Calculated properties

HNEtMe adsorbed on bare NiAl(110), coverage 1.08 per nm², intact; rev-vdW-DF2; shortest interfacial N-Al bond, adsorbate N to substrate Al: 2.13 Å